Simulation summary

CrRu5Ir6 (Cmmm) by r²SCAN => Cr 3d orbital occupancy per atom 4.9, occupied Cr 3d band center relative to the Fermi level -2.34 eV, Ru 4d orbital occupancy per atom 7.2, occupied Ru 4d band center relative to the Fermi level -3.27 eV, Ir 5d orbital occupancy per atom 7.8, occupied Ir 5d band center relative to the Fermi level -3.83 eV
Sc2Mn3Ge (Ama2) by r²SCAN => Sc 3d orbital occupancy per atom 1.9, occupied Sc 3d band center relative to the Fermi level -1.63 eV, Mn 3d orbital occupancy per atom 5.6, occupied Mn 3d band center relative to the Fermi level -2.86 eV, Ge 4s orbital occupancy per atom 1.5, occupied Ge 4s band center relative to the Fermi level -9.32 eV
La8Pd4O21 (P63cm) by r²SCAN => O 2p orbital occupancy per atom 4.7, occupied O 2p band center relative to the Fermi level -2.10 eV
Ba5Mg4Zn (P4/mmm) by r²SCAN => Ba 5p orbital occupancy per atom 6.0, occupied Ba 5p band center relative to the Fermi level -14.21 eV, Zn 3d orbital occupancy per atom 10, occupied Zn 3d band center relative to the Fermi level -7.14 eV
HfZr2Ni4Bi2Sb2 (I-42m) by r²SCAN => Sb 5p orbital occupancy per atom 3.8, occupied Sb 5p band center relative to the valence band maximum -2.90 eV
Mg6In5Ga (C2/m) by r²SCAN => In 5s orbital occupancy per atom 1.5, occupied In 5s band center relative to the Fermi level -5.15 eV, In 5p orbital occupancy per atom 2.6, occupied In 5p band center relative to the Fermi level -2.91 eV, Ga 4s orbital occupancy per atom 1.6, occupied Ga 4s band center relative to the Fermi level -5.58 eV
TlSc3N2 (P63/mmc) by r²SCAN => N 2p orbital occupancy per atom 4.2, occupied N 2p band center relative to the Fermi level -4.12 eV
NbRuRhSn (I-4m2) by r²SCAN => Nb 4d orbital occupancy per atom 4.1, occupied Nb 4d band center relative to the Fermi level -3.37 eV, Ru 4d orbital occupancy per atom 7.4, occupied Ru 4d band center relative to the Fermi level -2.73 eV, Rh 4d orbital occupancy per atom 8.3, occupied Rh 4d band center relative to the Fermi level -3.25 eV
AsSe (Pmma) by r²SCAN+rVV10 => As 4s orbital occupancy per atom 1.8, occupied As 4s band center relative to the Fermi level -11.20 eV, As 4p orbital occupancy per atom 3.0, Se 4p orbital occupancy per atom 4.3, occupied Se 4p band center relative to the Fermi level -3.50 eV
Cu3As4O6F6 (I23) by r²SCAN+U => O 2p orbital occupancy per atom 5.0, occupied O 2p band center relative to the valence band maximum -4.04 eV, F 2p orbital occupancy per atom 5.7, occupied F 2p band center relative to the valence band maximum -2.73 eV
BaCoCm2O5 (Immm) by r²SCAN+U => Cm 5f orbital occupancy per atom 7.1, occupied Cm 5f band center relative to the VBM -1.22 eV, O 2p orbital occupancy per atom 5.0, occupied O 2p band center relative to the valence band maximum -2.87 eV
PdPtCuZn (F-43m) by r²SCAN => Pd 4d orbital occupancy per atom 9.5, occupied Pd 4d band center relative to the Fermi level -3.03 eV, Pt 5d orbital occupancy per atom 9.3, occupied Pt 5d band center relative to the Fermi level -3.16 eV, Cu 3d orbital occupancy per atom 9.8, occupied Cu 3d band center relative to the Fermi level -2.37 eV